First-principles data

- In2PSb (space group #115), neutral P-on-In antisite (next to 4 P), 32-atom cell, from the pure elements: DFT-LDA formation energy 2.0 eV
- Ge2Ni3Pt5Si6 (space group #6), neutral vacant Ni site (site 2 of 3), 32-atom cell, from the pure elements: r²SCAN (remark: doubtful: it includes the strain energy of another functional's geometry) formation energy 1.6 eV
- AlGaInO6Sc (space group #146), neutral Al-on-Sc antisite, 40-atom cell, from the pure elements: r²SCAN formation energy 1.8 eV
- Nb5Te4 (space group #87), neutral C in an interstitial position, 27-atom cell, Te-rich: PET-OMat-S (machine-learned potential) formation energy 1.5 eV
- GeSb2Se4 (space group R-3m), neutral Sb interstitial, 28-atom cell, from the pure elements: GGA-PBEsol formation energy 1.8 eV
- magnesium orthosilicate (Mg2SiO4) (space group #227), neutral vacant Mg site, 56-atom cell, from the pure elements: r²SCAN+rVV10 formation energy 9.1 eV
- MgLaGa (space group P31m), neutral Mg-on-La antisite, 27-atom cell, from the pure elements: GGA-PBEsol formation energy 1.1 eV
- Ge3N8Si3 (space group #146), neutral vacant Ge site, 28-atom cell, from the pure elements: GGA-PBE formation energy 7.8 eV
- hexagonal perovskite rubidium nickel chloride, neutral vacant Cl site, 30-atom cell, from the pure elements: GGA-PBEsol (remark: doubtful: it includes the strain energy of another functional's geometry) formation energy 2.3 eV
- Hf2O8SnZr (space group #47), neutral vacant O site (next to 3 Hf), 24-atom cell, from the pure elements: vdW-DF (remark: doubtful: it includes the strain energy of another functional's geometry) formation energy 7.2 eV
- LiS2Sc (space group #156), neutral Sc-on-Li antisite (4-fold site), 36-atom cell, from the pure elements: PBE+D3(BJ) formation energy 0.6 eV
- Cd2SeTe (space group P-4m2), neutral Se interstitial, under +2% of biaxial strain in the (001) plane, 32-atom cell, from the pure elements: DFT-LDA formation energy 0.8 eV
- GeSi (space group #6), neutral vacant Si site (site 2 of 4), 32-atom cell, Ge-rich: AM05 (remark: doubtful: it includes the strain energy of another functional's geometry) formation energy 2.8 eV
- Si2GeSn (space group Pmm2), neutral Ge interstitial, 32-atom cell, from the pure elements: r²SCAN (remark: doubtful: it includes the strain energy of another functional's geometry) formation energy 3.6 eV
- BiSbSe2Te, neutral vacant Se site (next to 1 Bi and 2 Sb) in a sheet, 20-atom cell, from the pure elements: GGA-PBEsol formation energy 1.4 eV
- Cd3SeTe2 (space group #156), neutral vacant Te site (site 1 of 4), 36-atom cell, from the pure elements: SevenNet-l3i5 (machine-learned potential) formation energy 2.4 eV